{"compound": "Zn2SnO4 (P4122) with Mo at 3.1×10²¹ cm⁻³ on 12.5% of Zn sites", "system": "r2SCAN cell dimensions of the dopant-free crystal, periodic neutral dopants on 6-coordinate sites with O ligands, spin-orbit effects excluded", "method": "DFT (r2SCAN)", "remark": "not checked against measurements", "net magnetisation per impurity atom [μB]": 2.99, "local spin moment m_Mo [μB]": 2.49, "moment carried by the atoms neighbouring molybdenum [μB]": 0.15}
{"compound": "heavily vanadium-doped 3C-SiC (F-43m, doping concentration 3.0×10²¹ cm⁻³, 6.25% Si-site substitution)", "system": "without spin-orbit coupling, r2SCAN cell size and shape kept as before doping, periodically spaced neutral dopants, local point group -42m", "method": "HSE06 on r2SCAN geometries", "remark": "not checked against measurements; another form is close in energy, and other methods may prefer it", "net magnetisation per impurity atom [μB]": 1, "local spin moment m_V [μB]": 1.00, "moment carried by the atoms neighbouring vanadium [μB]": -0.09}
{"compound": "2H-MoTe2:Re (P63/mmc, [Re] = 2.6×10²⁰ cm⁻³, 2% of Mo sites)", "system": "bulk layered material, dopants in the neutral charge state, periodically repeated, pristine-host r2SCAN+rVV10 cell, C2v (mm2) point symmetry at the dopant site, without SOC", "method": "LAK on r2SCAN+rVV10 geometries", "remark": "not checked against measurements; another form is close in energy, and other methods may prefer it", "net magnetisation per impurity atom [μB]": 1, "local spin moment m_Re [μB]": 0.71, "moment carried by the atoms neighbouring rhenium [μB]": -0.05}
{"compound": "GaAlAs2:O (P-4m2, 6.25% of As sites, [O] = 1.4×10²¹ cm⁻³)", "system": "ordered alloy, periodic array of neutral dopants, at the undoped r2SCAN lattice, site symmetry mm2, no spin-orbit coupling", "method": "TASK on r2SCAN geometries", "remark": "not checked against measurements; another form is close in energy, and other methods may prefer it", "net magnetisation per impurity atom [μB]": 1, "local spin moment m_O [μB]": 0.03, "moment carried by the atoms neighbouring oxygen [μB]": 0.34}
{"compound": "Ge (Fd-3m) with V on 0.781% of the Ge sites (3.4×10²⁰ cm⁻³)", "system": "periodic array of neutral dopants, at the undoped r2SCAN lattice, no spin-orbit coupling, conduction band edge taken at L", "method": "DFT (r2SCAN)", "remark": "not checked against measurements", "net magnetisation per impurity atom [μB]": 2.2, "local spin moment m_V [μB]": 2.01, "moment carried by the atoms neighbouring vanadium [μB]": -0.15}
{"compound": "2H-MoS2:Cl (P63/mmc, [Cl] = 5.8×10²⁰ cm⁻³, 1.56% of S sites)", "system": "3D bulk layered phase, charge-neutral ordered dopants, undoped r2SCAN+rVV10 cell, dopant site with only a mirror plane (m), no spin-orbit", "method": "LAK on r2SCAN+rVV10 geometries", "remark": "not checked against measurements; another form is close in energy, and other methods may prefer it", "net magnetisation per impurity atom [μB]": 1, "local spin moment m_Cl [μB]": 0.07, "moment carried by the atoms neighbouring chlorine [μB]": 0.96}
{"compound": "cubic ZnS (F-43m) doped with In on 1.56% of the Zn sites (4.0×10²⁰ cm⁻³)", "system": "without spin-orbit coupling, periodic arrangement of neutral dopant atoms, undoped bulk r2SCAN cell dimensions", "method": "DFT (r2SCAN)", "remark": "not checked against measurements; its carriers are neither clearly free nor bound", "net magnetisation per impurity atom [μB]": 0.93, "local spin moment m_In [μB]": 0.30, "moment carried by the atoms neighbouring indium [μB]": 0.36}
{"compound": "Re-substituted InGaZnO4 (R3m, 11.1% of the Ga sublattice, 1.4×10²¹ cm⁻³)", "system": "Ga and Zn on distinct layers, neutral supercell dopants, host r2SCAN lattice constants, m site symmetry", "method": "DFT (r2SCAN)", "remark": "not checked against measurements; another form is close in energy, and other methods may prefer it", "net magnetisation per impurity atom [μB]": 4, "direction-averaged linear strain of the lattice at zero stress [%]": 0.345, "c-axis strain εc for an unconstrained cell [%]": 0.067, "basal-plane strain upon cell relaxation [%]": 0.484, "linear lattice strain per unit dopant concentration [Å3]": 2.53, "theoretical Eg(strained) − Eg(unstrained) for the dopant-induced lattice strain alone [eV]": -0.033}
{"compound": "Si:V (Fd-3m, [V] = 7.7×10²⁰ cm⁻³, 1.56% of Si sites)", "system": "without spin-orbit coupling, periodic arrangement of neutral dopant atoms, undoped bulk r2SCAN cell dimensions", "method": "HSE06 on r2SCAN geometries", "remark": "not checked against measurements; unreliable, as the coarse k-mesh may polarize the carriers falsely; its carriers are neither clearly free nor bound", "net magnetisation per impurity atom [μB]": 3, "local spin moment m_V [μB]": 2.33, "moment carried by the atoms neighbouring vanadium [μB]": -0.05}
{"compound": "Mo_Ga-doped α-Ga2O3 (R-3c) at 3.12% Ga-site occupancy (1.3×10^21 cm^-3)", "system": "without spin-orbit coupling, periodic arrangement of neutral dopant atoms, undoped bulk r2SCAN cell dimensions", "method": "LAK on r2SCAN geometries", "remark": "not checked against measurements", "net magnetisation per impurity atom [μB]": 3, "local spin moment m_Mo [μB]": 2.51, "moment carried by the atoms neighbouring molybdenum [μB]": 0.14}
{"compound": "W_Ga-doped α-Ga2O3 (R-3c) at 6.25% Ga-site occupancy (2.6×10^21 cm^-3)", "system": "without spin-orbit coupling, periodic arrangement of neutral dopant atoms, undoped bulk r2SCAN cell dimensions", "method": "TASK on r2SCAN geometries", "remark": "not checked against measurements", "net magnetisation per impurity atom [μB]": 3, "local spin moment m_W [μB]": 2.40, "moment carried by the atoms neighbouring tungsten [μB]": 0.02}
{"compound": "2H-MoSe2:F (P63/mmc, [F] = 3.2×10²⁰ cm⁻³, 1% of Se sites)", "system": "3D bulk layered phase, charge-neutral ordered dopants, undoped r2SCAN+rVV10 cell, dopant site with only a mirror plane (m), no spin-orbit", "method": "r2SCAN on r2SCAN+rVV10 geometries", "remark": "not checked against measurements; another form is close in energy, and other methods may prefer it", "net magnetisation per impurity atom [μB]": 1, "local spin moment m_F [μB]": 0.04, "moment carried by the atoms neighbouring fluorine [μB]": 0.91}